| crystal | symmetry | case | method | remark | energy difference ΔE with respect to the I4/mmm phase [meV/atom] |
|---|---|---|---|---|---|
| orthorhombic V2Al | Cmcm | - | LDA | doubtful: it includes the strain energy of another functional's geometry | 42.06 |
| rock salt SnSe | Fm-3m | - | HSE06 | doubtful: it includes the strain energy of another functional's geometry | -25.60 |
| cubic GaSe | F-43m | - | LDA | doubtful: it includes the strain energy of another functional's geometry | 261.3 |
| tetragonal WZnAl2 | I-4m2 | - | HSE06 | doubtful: it includes the strain energy of another functional's geometry | 29.94 |
| Mg2ZrCu | P4/mmm | - | TM | doubtful: it includes the strain energy of another functional's geometry | 98.55 |
| tetragonal Ni2AgPb | P4/mmm | - | WC | doubtful: it includes the strain energy of another functional's geometry | 31.11 |
| rhombohedral NbNi3 | R-3m | - | LAK | doubtful: it includes the strain energy of another functional's geometry | 33.36 |
| tetragonal Ag2Zn5Al | I4/mmm | initialized in the I4mm phase | SevenNet-0 (machine-learned potential) | - | 0.00 |
| cubic HgF | F-43m | - | HSE06+D3(BJ) | doubtful: it includes the strain energy of another functional's geometry | 506.4 |
| cubic SnTe | F-43m | - | HSE06 | doubtful: it includes the strain energy of another functional's geometry | 241.2 |
| tetragonal CaO2 | I41/amd | - | HSE12 | doubtful: it includes the strain energy of another functional's geometry | 895.4 |
| rhombohedral Ir3Au | R-3m | - | SCAN | doubtful: it includes the strain energy of another functional's geometry | -193.9 |
| fcc In | - | - | PET-OMAD-S (machine-learned potential) | doubtful | 0.040 |
| tetragonal La2TbAg | P4/mmm | - | HSE06 | doubtful: it includes the strain energy of another functional's geometry | 3.96 |
| rhombohedral TaMo6 | R-3m | - | mBEEF | doubtful: it includes the strain energy of another functional's geometry | -0.51 |
| PuGa | P4/mmm | - | LDA | not the ground state; doubtful | 2.60 |